Calculated properties

ωB97X-D3(BJ) gives the transition state of the gas-phase insertion SiH3N(CH3)2 + GeH2 → CH3N(CH3)SiH2GeH3 (singlet path) a r_Si–H (breaking bond) of 1.70 Å, a MBO of the breaking Si–H bond of 0.44, a d(Si–Ge) of the forming bond of 2.68 Å, a Mayer bond order (MBO) of the Si–Ge bond being formed of 0.50, a d(Ge–H) of the forming bond of 1.69 Å and a Mayer bond order (MBO) of the Ge–H bond being formed of 0.50.
ωB97X-D3(BJ) predicts that the transition structure for RhH2(SiCl3)(CO)3 formation from RhH(CO)3 and SiHCl3 by gas-phase oxidative addition (on the singlet surface) has a r_Si–H (breaking bond) of 1.50 Å, a MBO of the breaking Si–H bond of 0.78, a d(Rh–Si) of the forming bond of 3.03 Å, a Mayer bond order (MBO) of the Rh–Si bond being formed of 0.16, a d(Rh–H) of the forming bond of 1.89 Å and a Mayer bond order (MBO) of the Rh–H bond being formed of 0.19.
ωB97X-D3(BJ) predicts that the gas-phase protolysis SiH2I2 + (CH3)3CNH2 → SiHI2NHC(CH3)3 + H2 has a d(Si-H) for the reacting bond of reactant 1 of 1.48 Å, a Si-H Mayer BO (reacting bond, reactant 1) of 0.94, a Hirshfeld atomic charge on silicon in reactant 1 of 0.24 e, a second reactant's reacting H–N bond length of 1.02 Å and a MBO of the reacting H–N bond in reactant 2 of 0.99.